First-principles data

## a-InGaZnO₄ obtained at a quenching rate of 270 K ps⁻¹, O atom (neighbours Ga at 1.84 Å (which has 4 O), In at 2.12 Å (4 O), In at 2.16 Å (5 O)), non-defective cell, melt-quench realization 7, spectrum broadened by 1 eV, photon energies calibrated using the experimental ZnO peak
r2SCAN with half a core hole results
remark: such values missed their lab check; a learned potential made the glass
X-ray absorption peak energy Ep (O K edge, 5th of 5 peaks): 546.5 eV